Computed values

PET-OMat-S (machine-learned potential) run on rhombohedral Bi2Pt2YGd [R3m, #160] finished: lowest q = 0 optical phonon frequency ν_opt (minus sign if imaginary) = 55.26 cm^-1
DFT-PBEsol run on ZrPtGe [F-43m], at 4 GPa finished: lowest q = 0 optical phonon frequency ν_opt (minus sign if imaginary) = 185.7 cm^-1, mean clamped-ion dielectric constant = 16.88
DFT (r2SCAN) run on In3NPAs [Imm2] finished: lowest q = 0 optical phonon frequency ν_opt (minus sign if imaginary) = 50.31 cm^-1
DFT-PBEsol run on BaTi2SnO6 [Fm-3m] finished: lowest q = 0 optical phonon frequency ν_opt (minus sign if imaginary) = -174.1 cm^-1